First-principles data

## tantalum niobium carbide Ta3Nb2C5 in C2/m, No. 12, +1.2% (001) biaxial strain
SCAN results
calculated band gap: 0.00 eV